Formula; Space group; Case; Method; Remark; Result
FeCo4Al; C2/m; (11-2) surface; r2SCAN; -; surface energy 2.4 J/m²
AgC₃N₃O; Pbca, #61; -; r2SCAN+rVV10; -; "shear modulus 6 GPa; Young's modulus 17 GPa"
Sn2Te3; R-3m; -; r2SCAN+rVV10; -; "exfoliation energy 22.7 meV/Å²; exfoliation energy without the dispersion term 6.33 meV/Å²"
ScO (scandium(II) oxide); Fm3̄m, #225; -; r2SCAN; -; "elongation of the equilibrium shape 1; flatness of the equilibrium shape 1; mean surface energy of the equilibrium shape 1.143 J/m²; formation energy of a 5 nm particle -3.020 eV per atom; sphericity of the equilibrium shape 0.97"
LaPdSb; P6₃/mmc, #194; -; r2SCAN; -; formation energy -1.3 eV per atom
FeI₄Li₂; Pnma, #62; -; a learned potential, on slabs that it relaxed and DFT didn't; -; "mean surface energy of the equilibrium shape, from slabs that a learned potential relaxed and DFT didn't 0.18 J/m²; share of the equilibrium shape on its main form of face, from slabs that a learned potential relaxed and DFT didn't 42 %; flatness of the equilibrium shape, from slabs that a learned potential relaxed and DFT didn't 1.28; elongation of the equilibrium shape, from slabs that a learned potential relaxed and DFT didn't 1.02; sphericity of the equilibrium shape, from slabs that a learned potential relaxed and DFT didn't 0.91"
MnO₄Zn₂; Pbam, #55; -; HSE06; -; theoretical band gap 3.2 eV
wurtzite-stannite CdCu₂Se₄Si; -; -; derived from a search for surface states (r2SCAN); -; share of the crystal's semilocal gap that the face keeps 100 %
CRu₂SiY; Cmcm, #63; -; r2SCAN; -; "density 7.36 g/cm³; energy above competing phases -75 meV/atom; cohesive energy 6.49 eV/atom; states at Fermi level 0.45 per eV per atom"
NiPr₂Zn; P2₁/m, #11; -; r2SCAN; 4f moments left out; magnetic moment 0.0 μB per atom
CaGa₂Rh₃; P6/mmm, #191; -; r2SCAN; -; magnetic moment 0.0 μB per atom
B₄MoY; Pbam, #55; -; r2SCAN; -; "density 5.96 g/cm³; energy above competing phases -41 meV/atom; cohesive energy 6.43 eV/atom"
Ga₂PbTe₄; Cccm, #66; -; HSE06; -; theoretical least direct gap 1.43 eV
(101)-oriented HgNa₂Te₂ surface; Ibam, #72; atoms: as cut; band alignment in G0W0 (on r2SCAN's bands); -; "ionisation energy by G0W0 5.38 eV; electron affinity by G0W0 3.81 eV"
As₃SeTm₄; I4/mmm, #139; -; r2SCAN; -; volume 23 Å³ per atom
NbMo3B4; Amm2; -; r2SCAN; -; bulk modulus 310 GPa
LiPdSi; P6₃/mmc, #194; -; r2SCAN; -; magnetic moment 0.0 μB per atom
Ba₂P₃Zn₂; C2/m, #12; -; HSE06; -; theoretical least direct gap 0.64 eV
AsBa₂Br; R3̄m, #166; -; r2SCAN; -; volume 39 Å³ per atom
Br₂SeSr₂; P3̄m1, #164; -; HSE06+D3; -; formation energy -2.3 eV per atom
HgPr₂Si₂; P4/mbm, #127; -; r2SCAN; -; volume 24 Å³ per atom
Mo₃N₂; Immm, #71; -; r2SCAN; -; volume 11 Å³ per atom
(130)-oriented Al₂GaPd₅ surface; Cmmm, #65; -; r2SCAN; -; surface energy 1.5 J/m²
Hf₂Pt₃Zn; P4mm, #99; -; r2SCAN; -; magnetic moment 0.0 μB per atom